Calculated properties

* F⁻-mediated splitting of Si(NH2)3-CH2SiH3 (SiCN model cluster) at its Si–C bond under aqueous conditions, 3 extra explicit H2O, [etchant] = 1 M, associative pathway: B3LYP-D4/C-PCM (remark: this method missed its lab check) ΔG at 25 °C from the lower to the upper of the two points defining the ωB97M-V barrier 170.6 kJ/mol
* ethylenediamine-promoted hydrolytic cleavage of the Si–N bond of Si(NHSiH3)2F-NHSiH3 (a cluster representing silicon nitride) in water, 3 extra explicit H2O, [etchant] = 1 M, associative pathway: B3LYP-D4/C-PCM (remark: this method missed its lab check; ωB97M-V's Si-N barriers are far below those from measured etch rates) ΔG at 25 °C from the lower to the upper of the two points defining the ωB97M-V barrier 53.3 kJ/mol
* Si–O scission in SiO2 by F⁻(aq) with NH4⁺(aq) (cluster model: Si(OSiH3)2F-OSiH3), associative route in 1 M pre-associated etchant with 3 extra explicit solvent waters: B3LYP-D4/C-PCM (remark: this method missed its lab check) ΔG at 25 °C from the lower to the upper of the two points defining the ωB97M-V barrier 94.6 kJ/mol
* the aqueous cleavage of the Si-O bond of SiF3-OSi(OH)3 (a cluster model of SiO2) by water (helped by H2PO4⁻), 3 further explicit waters, etchant at 1 mol/L, associative path: B3LYP-D4/C-PCM (remark: this method missed its lab check; a lower path may exist) ΔG at 25 °C from the lower to the upper of the two points defining the ωB97M-V barrier 43.3 kJ/mol
* Si–Si bond cleavage in the silicon cluster model Si(SiH3)2(OH)-SiH3 by HF and H3O⁺ in aqueous solution, associative route in 1 M pre-associated etchant with 3 extra explicit solvent waters: B3LYP-D4/C-PCM (remark: this method missed its lab check) ΔG at 25 °C from the lower to the upper of the two points defining the ωB97M-V barrier 133.6 kJ/mol
* F⁻-mediated splitting of Si(OSiH3)3-OH (SiO2 model cluster) at its Si–O bond under aqueous conditions, 3 extra explicit H2O, [etchant] = 1 M, associative pathway: B3LYP-D4/C-PCM (remark: this method missed its lab check) ΔG at 25 °C from the lower to the upper of the two points defining the ωB97M-V barrier 97.8 kJ/mol
* silicon nitride Si-N scission by HF2⁻ with NH4⁺ (aqueous, cluster model Si(OH)3-NHSiH3), associative route in 1 M pre-associated etchant with 3 extra explicit solvent waters: B3LYP-D4/C-PCM (remark: this method missed its lab check; ωB97M-V's Si-N barriers are far below those from measured etch rates) ΔG at 25 °C from the lower to the upper of the two points defining the ωB97M-V barrier 55.9 kJ/mol
* aqueous-phase hydrolysis of the Si-O linkage by water in the Si(OH)3-OSi(OH)3 cluster representing SiO2, 1 further explicit water, in pure water, associative path: B3LYP-D4/C-PCM (remark: this method missed its lab check) ΔG at 25 °C from the lower to the upper of the two points defining the ωB97M-V barrier 114.0 kJ/mol
* F⁻-mediated splitting of Si(OH)F2-OSi(OH)3 (SiO2 model cluster) at its Si–O bond under aqueous conditions, 3 extra explicit H2O, [etchant] = 1 M, associative pathway: B3LYP-D4/C-PCM (remark: this method missed its lab check) ΔG at 25 °C from the lower to the upper of the two points defining the ωB97M-V barrier 74.7 kJ/mol
* Hf-N scission by OH⁻ at an oxidized Hf nitride surface (aqueous, cluster model Hf(OH)3-NHHf(OH)3), hydrolytic pathway, 1 M etchant, 3 added explicit waters: B3LYP-D4/C-PCM (remark: this method missed its lab check; the metal has fewer neighbors than in many solids, so may react far more easily than its film; the metal may hold too few waters; ωB97M-V's barriers on metals are below measured ones; forms with a further bridge, which can be much lower, were left out) ΔG at 25 °C from the lower to the upper of the two points defining the ωB97M-V barrier 36.1 kJ/mol
* the aqueous cleavage of the B-F bond of [B(OH)3-F]⁻ by water, 3 further explicit waters, in pure water, dissociative path: B3LYP-D4/C-PCM (remark: this method missed its lab check) ΔG at 25 °C from the lower to the upper of the two points defining the ωB97M-V barrier 32.9 kJ/mol
* the aqueous cleavage of the Si-O bond of Si(OH)3-OSiH3 (a cluster model of SiO2) by water (helped by H2SO4), 3 further explicit waters, etchant at 1 mol/L, its parts already together, associative path: B3LYP-D4/C-PCM (remark: this method missed its lab check) ΔG at 25 °C from the lower to the upper of the two points defining the ωB97M-V barrier 76.6 kJ/mol
* HF-promoted aqueous-phase hydrolysis of the Si-O linkage in the Si(OH)F2-OSiH3 cluster representing SiO2, 3 extra explicit H2O, [etchant] = 1 M, associative pathway: B3LYP-D4/C-PCM (remark: this method missed its lab check) ΔG at 25 °C from the lower to the upper of the two points defining the ωB97M-V barrier 56.3 kJ/mol
* two-HF pathway for Si–N cleavage of the silicon nitride model cluster Si(NH2)2F-NHSiH3 in water, associative route in 1 M pre-associated etchant with 3 extra explicit solvent waters: B3LYP-D4/C-PCM (remark: this method missed its lab check; probably overstates the barrier, as another protonated group would leave first; ωB97M-V's Si-N barriers are far below those from measured etch rates) ΔG at 25 °C from the lower to the upper of the two points defining the ωB97M-V barrier 48.5 kJ/mol
* aqueous cleavage of the Ti-N bond of Ti(NH2)3-NHTi(NH2)3 (a cluster model of a nitrogen-rich nitride of Ti) by HCl, microsolvated by 3 additional H2O, c(preassociated etchant) = 1 mol/L, direct path without an adduct: B3LYP-D4/C-PCM (remark: this method missed its lab check; the metal has fewer neighbors than in many solids, so may react far more easily than its film; the metal may hold too few waters; ωB97M-V's barriers on metals are below measured ones; forms with a further bridge, which can be much lower, were left out) ΔG at 25 °C from the lower to the upper of the two points defining the ωB97M-V barrier 41.4 kJ/mol
* breaking of the Si-C bond by H2O attack on Si(OH)2F-CH3 (a molecular model of low-k organosilicate) in aqueous media, pure water, 3 explicit water molecules added, direct reaction, no adduct formed: B3LYP-D4/C-PCM (remark: this method missed its lab check) ΔG at 25 °C from the lower to the upper of the two points defining the ωB97M-V barrier 196.1 kJ/mol
* aqueous GeH2(OH)-SiH3 + HF2⁻ reaction (Ge–Si cleavage, SiGe cluster model), 3 extra explicit H2O, [etchant] = 1 M, direct route, no adduct: B3LYP-D4/C-PCM (remark: this method missed its lab check; ωB97M-V's barriers for Ge and SiGe are far above those from measured etch rates) ΔG at 25 °C from the lower to the upper of the two points defining the ωB97M-V barrier 162.6 kJ/mol
* aqueous cleavage of the Si-Si bond of SiF-Si at a corner of a ten-atom cage cut from silicon and capped with H, as on a (111) face (a cluster model of silicon) by F⁻, 3 extra explicit H2O, [etchant] = 1 M, associative pathway: B3LYP-D4/C-PCM (remark: this method missed its lab check; rough, as its top isn't a saddle; B3LYP-D4 and ωB97M-V disagree, so the saddle may be misplaced) ΔG at 25 °C from the lower to the upper of the two points defining the ωB97M-V barrier 103.4 kJ/mol
* the aqueous cleavage of the Si-N bond of Si(NH2)3-NHSi(NH2)3 (a cluster model of silicon nitride) by water (helped by H3PO4), 3 further explicit waters, etchant at 1 mol/L, associative path: B3LYP-D4/C-PCM (remark: this method missed its lab check; probably overstates the barrier, as another protonated group would leave first; ωB97M-V's Si-N barriers are far below those from measured etch rates) ΔG at 25 °C from the lower to the upper of the two points defining the ωB97M-V barrier 39.1 kJ/mol
* Ge-Ge cleavage step of SiGe etching by aqueous HF (modeled with the GeH(SiH3)2-GeH3 cluster), 3 extra explicit H2O, [etchant] = 1 M, direct route, no adduct: B3LYP-D4/C-PCM (remark: this method missed its lab check; ωB97M-V's barriers for Ge and SiGe are far above those from measured etch rates) ΔG at 25 °C from the lower to the upper of the two points defining the ωB97M-V barrier 175.8 kJ/mol
* the aqueous oxidation of the Si-Ge bond of SiH-Ge at a corner of a ten-atom cage cut from silicon and capped with H, as on a (111) face, with Si elsewhere (a cluster model of SiGe) by HO2⁻, 3 further explicit waters, etchant at 1 mol/L, multistep oxidation: B3LYP-D4/C-PCM (remark: this method missed its lab check; ωB97M-V's barriers for Ge and SiGe are far above those from measured etch rates) ΔG at 25 °C from the lower to the upper of the two points defining the ωB97M-V barrier 58.5 kJ/mol
* aqueous cleavage of the B-N bond of B(OH)2-NHB(NH2)2 (a cluster model of boron nitride) by OH⁻, 3 extra explicit H2O, [etchant] = 1 M, associative pathway: B3LYP-D4/C-PCM (remark: this method missed its lab check) ΔG at 25 °C from the lower to the upper of the two points defining the ωB97M-V barrier 66.8 kJ/mol
* Ge–H oxidation reaction of Ge(GeH3)2F-H (a model cluster for germanium) with the HO2⁻ ion in aqueous solution, reactants plus 3 explicit H2O, etchant conc. 1 M, multistep oxidative route: B3LYP-D4/C-PCM (remark: this method missed its lab check; ωB97M-V's barriers for Ge and SiGe are far above those from measured etch rates) ΔG at 25 °C from the lower to the upper of the two points defining the ωB97M-V barrier 95.1 kJ/mol
* aqueous cleavage of the Si-O bond of Si(OH)3-OSO2OH (a cluster model of SiO2 in sulfuric acid) by OH⁻, 3 extra explicit H2O, [etchant] = 1 M, associative pathway: B3LYP-D4/C-PCM (remark: this method missed its lab check) ΔG at 25 °C from the lower to the upper of the two points defining the ωB97M-V barrier 55.8 kJ/mol